First-principles data

GaZn$_2$AgSe$_4$ [I-42m]
functional: an optimally tuned hybrid (PBE-based, with a spin-orbit correction)
calculated excess of the least direct gap over the band gap, by the optimally tuned hybrid: 0.00 eV